First-principles data

At the HSE level, Pt3Ge [P63/mmc] shows a mean density of states in a window of roughly ±0.2 eV centred on EF of 0.378 states/eV per atom.

At the r²SCAN level, MoP (molybdenum phosphide) [I41md] shows a mean density of states in a window of roughly ±0.2 eV centred on EF of 0.565 states/eV per atom and an average electron speed at the Fermi level of 4.216 10⁵ m/s.

According to LDA, La2AlSi [Amm2] (under biaxial strain of -4.5% in the (010) plane) has a mean density of states in a window of roughly ±0.2 eV centred on EF of 0.754 states/eV per atom.

According to OFR2, Hg4ZnTe5 [R-3m] has a mean density of states in a window of roughly ±0.2 eV centred on EF of 0.549 states/eV per atom.

At the revTPSS level, MoTaS4 [P-6m2] shows a mean density of states in a window of roughly ±0.2 eV centred on EF of 0.398 states/eV per atom.

According to HSE, Fe2Pt3Ni3 [Cm] has a mean density of states in a window of roughly ±0.2 eV centred on EF of 0.363 states/eV per atom, a spin polarization near EF of -27.13 % and a maximum local spin moment of 3.476 μ_B.

According to HSE, Ni2V2Si3Ge [P4mm] has a mean density of states in a window of roughly ±0.2 eV centred on EF of 0.484 states/eV per atom.

According to MS-PBEl, VCu2Ge [I4/mmm] (-1% strain applied along the [110] axis) has a mean density of states in a window of roughly ±0.2 eV centred on EF of 0.825 states/eV per atom and an average electron speed at the Fermi level of 3.562 10⁵ m/s.

At the HSE level, Ru2NiCu2Al5 [Cm] shows a mean density of states in a window of roughly ±0.2 eV centred on EF of 0.308 states/eV per atom.

According to rVV10, Mn4Pd3Ni [I4/mmm] has a mean density of states in a window of roughly ±0.2 eV centred on EF of 0.531 states/eV per atom, a spin polarization near EF of -47.26 %, a shear modulus (VRH average) of 42.61 GPa, an isotropic Young's modulus in the Voigt–Reuss–Hill (VRH) scheme of 115.7 GPa, a C11 of 197.8 GPa and a C12 of 72.12 GPa.

According to r²SCAN, CoPdTi2 [Pm] has a mean density of states in a window of roughly ±0.2 eV centred on EF of 0.767 states/eV per atom and an average electron speed at the Fermi level of 2.596 10⁵ m/s.

At the r²SCAN level, Pt5AgP [P4/mmm] shows a mean density of states in a window of roughly ±0.2 eV centred on EF of 0.726 states/eV per atom, a shear modulus (VRH average) of 56.98 GPa, an isotropic Young's modulus in the Voigt–Reuss–Hill (VRH) scheme of 157.5 GPa, a C11 of 283.6 GPa, a C12 of 227.2 GPa and a C13 of 172.1 GPa.

At the BLYP level, Mn2NiGa3 [P4/mmm] shows a mean density of states in a window of roughly ±0.2 eV centred on EF of 0.473 states/eV per atom, a spin polarization near EF of -18.24 % and a maximum local spin moment of 2.351 μ_B.

At the r2SCAN+D3(BJ) level, Ta2MoS2Se4 [P3m1] shows a mean density of states in a window of roughly ±0.2 eV centred on EF of 0.510 states/eV per atom.

At the HSE level, Mg4ZrAg5 [P4/mmm] shows a mean density of states in a window of roughly ±0.2 eV centred on EF of 0.343 states/eV per atom.

According to AM05, FeNiB2 [Amm2] has a mean density of states in a window of roughly ±0.2 eV centred on EF of 0.471 states/eV per atom, an average electron speed at the Fermi level of 2.940 10⁵ m/s, a spin polarization near EF of 3.93 % and a maximum local spin moment of 0.893 μ_B.

According to r²SCAN, C15 YNi2 has a mean density of states in a window of roughly ±0.2 eV centred on EF of 0.487 states/eV per atom.

According to LDA, gamma''-iron mononitride has a mean density of states in a window of roughly ±0.2 eV centred on EF of 0.707 states/eV per atom and an average electron speed at the Fermi level of 3.503 10⁵ m/s.

At the optB86b-vdW level, Pd4Ag2ZnGa [P4/mmm] shows a mean density of states in a window of roughly ±0.2 eV centred on EF of 0.282 states/eV per atom.

According to SCAN+rVV10, CaMg2Ir [Cmcm] has a mean density of states in a window of roughly ±0.2 eV centred on EF of 0.391 states/eV per atom.

According to LAK, BaPd2AsSb [I4/mmm] (+6.75% shear deformation between [001] and [110]) has a mean density of states in a window of roughly ±0.2 eV centred on EF of 0.382 states/eV per atom.

At the r²SCAN level, TiZr8 [P6/mmm] shows a mean density of states in a window of roughly ±0.2 eV centred on EF of 0.918 states/eV per atom.

At the GGA-PBEsol level, Al5As2Sb3 [R-3m] (+1% strain applied along the [0001] axis) shows a mean density of states in a window of roughly ±0.2 eV centred on EF of 0.382 states/eV per atom, an E_strain of 0.526 meV/atom and a σ_uniaxial (tensile > 0) of 0.792 GPa.

At the AM05 level, CrRh6Ru [P4/mmm] shows a mean density of states in a window of roughly ±0.2 eV centred on EF of 1.136 states/eV per atom, a spin polarization near EF of 12.41 % and a maximum local spin moment of 1.804 μ_B.

According to rVV10, Cr5Fe3 [Cmmm] has a mean density of states in a window of roughly ±0.2 eV centred on EF of 1.061 states/eV per atom, a spin polarization near EF of 32.88 % and a maximum local spin moment of 1.874 μ_B.

At the r²SCAN level, RePt3O6 [Cmmm] (cell parameters taken from MnPt3O6) shows a mean density of states in a window of roughly ±0.2 eV centred on EF of 0.493 states/eV per atom.

According to HSE, CdAu4As2 [R-3m] has a mean density of states in a window of roughly ±0.2 eV centred on EF of 0.172 states/eV per atom.

According to GGA-PBEsol, Sr2Ga2Bi [Cmmm] has a mean density of states in a window of roughly ±0.2 eV centred on EF of 0.584 states/eV per atom.

At the TM level, Heusler TiRu2Al [Fm-3m] shows a mean density of states in a window of roughly ±0.2 eV centred on EF of 0.918 states/eV per atom and an average electron speed at the Fermi level of 3.316 10⁵ m/s.

At the GGA-PBEsol level, WMn2Ge [P4/mmm] shows a mean density of states in a window of roughly ±0.2 eV centred on EF of 0.445 states/eV per atom, an average electron speed at the Fermi level of 3.442 10⁵ m/s, a shear modulus (VRH average) of 106.5 GPa, an isotropic Young's modulus in the Voigt–Reuss–Hill (VRH) scheme of 282.2 GPa, a C11 of 418.5 GPa and a C12 of 198.3 GPa.

According to r2SCAN+rVV10, V2MoTiN4 [P-6m2] (cell parameters taken from V2MoCrN4) has a mean density of states in a window of roughly ±0.2 eV centred on EF of 0.516 states/eV per atom.

According to PBEsol+SOC, LaCuGe [P-6m2] (cell parameters taken from UCuGe) has a mean density of states in a window of roughly ±0.2 eV centred on EF of 0.616 states/eV per atom.